Al5Ga3Te3Se3S2 (Pm)
functional: LDA
remark: doubtful: it includes the strain energy of another functional's geometry
Ga8Te3Se3S2–Al8Te3Se3S2 mixing energy (Pm endmembers as reference): -18.69 meV per atom